DFT results

theta-Al2O3 in C2/m, (110) surface, 11.3 Å film | HSE06@PBE | ionization energy: 6.86 eV
AlSb in I-4m2, neutral Sb vacancy, under +1.6% of biaxial strain in the (001) plane, 54-atom cell, Al-rich | DFT (PBE) (remark: doubtful: it includes the strain energy of another functional's geometry) | defect formation energy: 2.95 eV